{"compound": "the transition state of the gas-phase protolysis Hf(OH)I3 + H2O → Hf(OH)2I2 + HI", "system": "singlet path", "method": "ωB97X-D3(BJ)", "Hf···I separation in the bond undergoing cleavage [Å]": 3.12, "Mayer bond index of the breaking Hf···I bond": 0.35, "H···O separation in the bond undergoing cleavage [Å]": 1.50, "Mayer bond index of the breaking H···O bond": 0.15, "d(Hf–O) of the forming bond [Å]": 2.02, "BO_Mayer(Hf–O) of the forming bond": 0.86}